Simulation summary

[LAK on r²SCAN geometries] amorphous Ga-Zn mixed oxide with a molar Ga-to-Zn ratio of 1:1, O atom (bonded to 1 Ga and 3 Zn; 3.30 Å from the defect) at interstitial H (charge -1; as a hydroxyl; nearest metals Zn at 2.4 Å, Ga at 2.5 Å, Ga at 2.6 Å, Zn at 2.6 Å and Ga at 2.9 Å) (remark: such values missed their lab check; a learned potential made the glass; metals trap two of the electrons): nuclear quadrupole coupling constant C_Q of ¹⁷O = -1.50 MHz
[HSE06 on r²SCAN geometries] amorphous In-Ga oxide (In:Ga = 1:1), O atom (bonded to 2 In and 1 Ga at 1.83 to 2.24 Å), defect-free, quenched sample 5 (remark: such values missed their lab check; a learned potential made the glass): nuclear quadrupole coupling constant C_Q of ¹⁷O = 5.73 MHz